DFT results

DFT-LDA run on rutile germania (remark: doubtful) finished: energy relative to the Fd-3m structure = -309.6 meV/atom